Calculated properties

r2SCAN run on ZrSnSi2O8 (space group I-4), (001) plane strained biaxially by +3% finished: strain normal to the (001) plane = -2.979 %
r2SCAN run on La4PSe3 (space group I4/mmm), (001) plane strained biaxially by +0.75% finished: strain normal to the (001) plane = -0.186 %
r2SCAN run on Ta3Nb2Rh (space group P4/mmm), (001) plane strained biaxially by +1.5% finished: strain normal to the (001) plane = -1.480 %
r2SCAN run on Li4UO5 (space group I4/m), +0.75% biaxial strain in the (001) plane finished: strain normal to the (001) plane = -0.403 %
r2SCAN run on CrRh2Pb (space group I4/mmm), (001) plane strained biaxially by +1% finished: strain normal to the (001) plane = -1.169 %
PBEsol run on InGa2Al2P5 (space group I-4m2), (001) plane strained biaxially by -4.5% finished: strain normal to the (001) plane = 4.320 %
HSE06 run on Ba3In2As2P2 (space group Cm), +0.75% biaxial strain in the (001) plane (remark: doubtful: the result may have an error that comes from the set-up or the analysis) finished: strain normal to the (001) plane = 0.327 %
r2SCAN run on W5Ge3 (space group I4/mcm), -1% biaxial strain in the (001) plane finished: strain normal to the (001) plane = 0.967 %